Computed values

Crystal & Symmetry & System & Method & Remark & γ$_{surf}$ [J/m2] \\
\hline
PdTl$_2$Cl$_6$ (palladium thallium chloride) & No. 225 & (110) surface, t$_{film}$ = 13.7 Å & HSE06 & - & 0.07 \\
Y$_3$Rh$_2$PdIn$_3$ intermetallic & No. 189 & (10$\bar{1}$0) surface, t$_{film}$ = 19.4 Å & SCAN+rVV10 & doubtful: it includes the strain energy of another functional's geometry & 1.54 \\